Computed values

Crystal	Space group	Method	Bulk elastic modulus [GPa]	expt.
Hf4MoIr3	I4/mmm	HSE06	213	-
C₇Cl₅N	Pc	PET-MAD-S 1.6+D3(BJ) (machine-learned potential)	9	-
aluminum antimonide	Pa3̄	PET-OMat-S (machine-learned potential)	45	AlSb (F-43m): bulk modulus 58.17 GPa
Rh₃Ta₂Y₂	R3̄m	MACE-MPA-0 (machine-learned potential)	73	-
Ba₅Bi₂OSe	P4/mmm	r2SCAN	35	-
MoP₂Ti	P6₃/mmc	PBEsol	188	-
TiNb2Si2	P4/mbm	PET-OMat-S (machine-learned potential)	174	-
BiCd₂Cs₂Sb	P4mm	PET-OMAD-S (machine-learned potential)	17	-